DFT results

With r²SCAN+rVV10, we obtain for C14H11ClN4O2S (space group P-1, No. 2) a formation energy per atom of -0.1 eV/atom.
With r²SCAN+U, we obtain for Ni6OF11 (space group Pm, No. 6) a formation energy per atom of -2.2 eV/atom.